First-principles data

According to r2SCAN meta-GGA, TiNi2Hg in Pmma has a magnetic moment of 0.00 μB per atom.
At the r2SCAN meta-GGA level, Ca4Ni13 in R-3m shows a density of 6.06 g/cm³, an energy above competing phases of 70 meV/atom, a cohesive energy of 4.09 eV/atom and a states at Fermi level of 0.72 per eV per atom.
According to r2SCAN meta-GGA, W2Ni3Si in P63/mmc has a shear modulus of 160 GPa and a Young's modulus of 406 GPa.
According to r2SCAN meta-GGA, the Pd-Pt-Hg compound PdPtHg$_{2}$ in No. 123 has a density of 16.63 g/cm³, an energy above competing phases of 36 meV/atom, a cohesive energy of 2.79 eV/atom and a states at Fermi level of 0.24 per eV per atom.
According to r²SCAN+rVV10, the (011) surface of Mo3N5 in Cmcm has a work function of 4.95 eV.
At the r2SCAN meta-GGA level, the (031) surface of Re-Ni-Ir compound Re$_{3}$Ni$_{2}$Ir in No. 51 (nonmagnetic calculation) shows a surface energy of 2.99 J/m².
At the r2SCAN meta-GGA level, V$_{Pt}$[0] in Ta-Pt-Be compound TaPt$_{5}$Be in No. 123 shows a change of the net moment by a vacancy of 0.00 μB.
According to r²SCAN+rVV10, B3AsO6 in Cc has a density of 2.91 g/cm³, an energy above competing phases of 44 meV/atom and a cohesive energy of 6.12 eV/atom.
According to r²SCAN+rVV10, the (11$\bar{2}$0) surface of Ti$_{5}$Fe$_{2}$Ru$_{8}$Sn$_{2}$Si$_{3}$ in No. 166 has a surface energy of 2.66 J/m².
At the HSE06 with spin-orbit coupling level, Be2GeSiAs4 in P21 shows a calculated band gap of 1.14 eV.
According to r2SCAN meta-GGA, the (01$\bar{1}$5) surface of Mg-Pd-In-Sn compound Mg$_{2}$Pd$_{4}$InSn in No. 166 has a surface energy of 1.17 J/m².
At the r2SCAN meta-GGA level, the (110) surface of Ba3Ru2O9 in Cmcm shows a surface energy of 0.44 J/m².